We ran ωB97M-V//ωB97X-D3(BJ) on the gas-phase ligand exchange via proton transfer TaCl₅ + CH₃C(O)OH → Ta(CH₃C(O)O)Cl₄ + HCl (remark: this method missed its lab check on transition metals' reaction enthalpies) and found that its molar reaction enthalpy ΔrH at T = 298 K is -44.4 kJ mol⁻¹, its Gibbs free energy change for the reaction at 100 °C and 1 bar is -33.4 kJ mol⁻¹, its Gibbs free energy change for the reaction at 200 °C and 1 bar is -30.4 kJ mol⁻¹, its Gibbs free energy change for the reaction at 300 °C and 1 bar is -27.5 kJ mol⁻¹ and its Gibbs free energy change for the reaction at 400 °C and 1 bar is -24.7 kJ mol⁻¹. When the gas-phase insertion Pt(CH3)3Cp + SiHCl → Pt(SiHClCH3)(CH3)2Cp is calculated with PBE0-D3(BJ)//ωB97X-D3(BJ) (remark: the same calculation in ωB97M-V missed its lab check on transition metals' reaction enthalpies), the molar reaction enthalpy ΔrH at T = 298 K is -347.6 kJ mol⁻¹. We ran ωB97M-V//ωB97X-D3(BJ) on the gas-phase protolysis MoH2(EtCp)2 + HI → MoH2(EtCp)I + EtCpH (EtCpH: 1-ethylcyclopentadiene) (remark: this method missed its lab check on transition metals' reaction enthalpies) and found that its molar reaction enthalpy ΔrH at T = 298 K is 134.2 kJ mol⁻¹, its Gibbs free energy change for the reaction at 100 °C and 1 bar is 110.5 kJ mol⁻¹, its Gibbs free energy change for the reaction at 200 °C and 1 bar is 104.3 kJ mol⁻¹, its Gibbs free energy change for the reaction at 300 °C and 1 bar is 98.4 kJ mol⁻¹ and its Gibbs free energy change for the reaction at 400 °C and 1 bar is 92.6 kJ mol⁻¹. When the gas-phase protolysis SiCl3CH3 + HCl → SiCl4 + CH4 is calculated with CCSD(T)//ωB97X-D3(BJ), the molar reaction enthalpy ΔrH at T = 298 K is -69.0 kJ mol⁻¹. When gas-phase oxidative addition of SiH₂Cl₂ at Rh(C₂H₄)₂(acac) to form Rh(SiH₂Cl)(C₂H₄)₂(acac)Cl (acac: acetylacetonate) is calculated with r2SCAN-D4//ωB97X-D3(BJ) (remark: the same calculation in ωB97M-V missed its lab check on transition metals' reaction enthalpies), the molar reaction enthalpy ΔrH at T = 298 K is 17.7 kJ mol⁻¹. When the reaction of gaseous Mo(CH2CHCH2)Cp(CO)2 with BCl₃ to give MoCpCl(CO)2 and BCl₂CH₂CHCH₂ is calculated with PBE0-D3(BJ)//ωB97X-D3(BJ) (remark: not checked against measurements), the molar reaction enthalpy ΔrH at T = 298 K is 86.3 kJ mol⁻¹. We ran PBE0-D3(BJ)//ωB97X-D3(BJ) on the gas-phase insertion Pt(MeCp)(CH3)3 + SiHCl → Pt(SiHClCH3)(MeCp)(CH3)2 (remark: the same calculation in ωB97M-V missed its lab check on transition metals' reaction enthalpies) and found that its molar reaction enthalpy ΔrH at T = 298 K is -347.5 kJ mol⁻¹. When the reaction of Sc(OH)Cl₂ with H₂O to form Sc(OH)₂Cl and HCl in the gas phase is calculated with CCSD(T)//ωB97X-D3(BJ) (remark: the same calculation in ωB97M-V missed its lab check on transition metals' reaction enthalpies), the molar reaction enthalpy ΔrH at T = 298 K is 33.8 kJ mol⁻¹.